formula	space group	system	functional	remark	result
wurtzite aluminum nitride	#186	substitutional P on the Al site, N↑ − N↓ equivalent to 1 μB at q = -1 and 0 μB at q = -2	DD-r2SCAN	one charge is never the lowest (negative U)	(−/2−) charge transition level above the VBM 5.07 eV; (−/2−) charge transition level below the CBM 1.57 eV
Al2O3 layer on the (0001) surface of Al0.25Ga0.75N	-	O atom (bonded to 3 Al at 1.75 to 1.89 Å; 1.9 Å from the defect's centre; 3.0 Å into the amorphous Al2O3 from the interface at the Ga face (0001) of Al0.25Ga0.75N) at an O vacancy (charge +2; 2.7 Å into the amorphous Al2O3 from the interface at the Ga face (0001) of Al0.25Ga0.75N) in a stack	HSE06	one small model of the interface; the glass has partly ordered	IAO partial charge on O in the ground state -0.89 e